Computed values

With HSE06 hybrid DFT, we obtain for a (111)-oriented surface of cuprite Cu2O (4.9-Å-thick slab) a calculated E_gap of 2.05 eV. Measurements on bulk Cu2O (Pn-3m) find a band gap of 2.1 eV (298 K). With GGA-PBE, we obtain for a (11-20)-oriented surface of delafossite PdCoO2 (7.2-Å-thick slab) an average nearest-neighbor distance of 1.903 angstrom, a geometric slab thickness excluding atomic radii of 5.686 angstrom and a min. internuclear distance of 1.848 angstrom.